Computed values

At the r²SCAN level, an In atom (bonded to 5 O; 2.64 Å from the defect) at interstitial H (charge -1; as a hydroxyl; nearest metals In at 2.6 Å, In at 2.6 Å, Ga at 2.7 Å, Ga at 2.8 Å and In at 2.8 Å) in amorphous InGaZnO4 of low density (5.24 g/cm³) (remark: not checked against measurements; a learned potential made the glass; metals trap two of the electrons, and in HSE06 such forms are almost never as stable as charge +1; without the cell's charged background, about 0.2 eV higher per unit of positive charge; with the core hole its sign may differ) shows an initial-state In 1s binding-energy shift (relative to its element's mean in the defect-free film) of 0.27 eV and an initial-state In 1s binding-energy shift (relative to the same atom without the defect) of -0.06 eV.